Simulation summary

Formula, Theory, Remark, Result
Cl_1 on Pd(111), GGA-PBEsol, the same calculation in r2SCAN+rVV10 missed its lab check on barriers, hopping diffusion barrier in the easiest direction 0.215 eV
Ta_1 on Mg(0001), RPBE, the same calculation in r2SCAN+rVV10 missed its lab check on barriers, hopping diffusion barrier in the easiest direction 0.051 eV; barrier for exchange with a surface atom 0.498 eV
a single H adatom on bare TiC(100), RPBE, the same calculation in r2SCAN+rVV10 missed its lab check on barriers, hopping diffusion barrier in the easiest direction 0.993 eV
Au_1 on Ru(10-10), GGA-PBEsol, the same calculation in r2SCAN+rVV10 missed its lab check on barriers, hopping diffusion barrier in the easiest direction 0.243 eV; hopping diffusion barrier in the second easiest direction 0.673 eV
"single F adatom on bare CoSi2(111), ending in a Si-Co-Si trilayer", r²SCAN+rVV10, this method missed its lab check on barriers, hopping diffusion barrier in the easiest direction 1.294 eV
Pt_1 on Nb(110), RPBE, the same calculation in r2SCAN+rVV10 missed its lab check on barriers, hopping diffusion barrier in the easiest direction 0.523 eV
a single Pd adatom on two layers of pseudomorphic Pd on Mo(110), RPBE, "not checked against measurements; the adatom is partly embedded, or the surface buckles under it; probably depends on the cell's size; the added element's arrangement is assumed", hopping diffusion barrier in the easiest direction 0.396 eV; barrier for exchange with a surface atom 1.048 eV
lone Co atom adsorbed on Ti(0001) with both in-plane lattice constants expanded by 1.5%, r²SCAN+rVV10, "not checked against measurements; the adatom is metastable, as it's lower once it enters or rearranges the surface; functionals disagree on its spin", hopping diffusion barrier in the easiest direction 0.124 eV
"Cu/Au(111) (single adatom, 1.5% biaxial compression)", RPBE, not checked against measurements, hopping diffusion barrier in the easiest direction 0.093 eV
Ag_1 on Ir(110), r²SCAN+rVV10, this method missed its lab check on barriers; the program warned about an electronic state; the slab's magnetism may be an artefact, hopping diffusion barrier in the easiest direction 0.463 eV; hopping diffusion barrier in the second easiest direction 0.971 eV; barrier for exchange with a surface atom 1.347 eV
In monomer on bare GaN(10-10), GGA-PBEsol, the same calculation in r2SCAN+rVV10 missed its lab check on barriers, hopping diffusion barrier in the easiest direction 0.205 eV; hopping diffusion barrier in the second easiest direction 0.816 eV
Nb_1 on Ag(111), GGA-PBEsol, the same calculation in r2SCAN+rVV10 missed its lab check on barriers, hopping diffusion barrier in the easiest direction 0.021 eV